DFT results

Crystal  Case  Theory  Remark  Result
dissociation of adsorbed AlH2(acac) into AlH(acac)* and H* on Co(0001)  acac: acetylacetonate  RPBE//rev-vdW-DF2  the reactant is unbound in this method, so this means little  activation energy from the adsorbed reactant 0.01 eV
HfO2(-111) (monoclinic, hydroxylated, 2.3 terminal OH nm⁻² + 2.3 bridging OH nm⁻²)  N atom (bonded to H, and to O and 2 Hf of the surface) of intact adsorbed NH, coverage = 0.76/nm2  PBEsol ΔSCF on r²SCAN+rVV10 geometries  its lab check passed, but had no case like this  N 1s BE (vs. E_vac of the adsorbate-free surface, one-point calibration to experiment) 404.53 eV